Simulation summary

formula  space group  system  theory  density of states within about 0.2 eV of the Fermi energy [states/eV per atom]
Sc3C2  R-3c  -  r²SCAN+SOC  0.649
W2Pt3  I4/mmm  fixed Cr2Pt3 cell  LDA  0.705
ordered SnS1.5Te0.5  P3m1  -  HSE06  0.199
silver arsenide (Ag3As)  Pmmn  -  PBEsol+D3(BJ)  0.262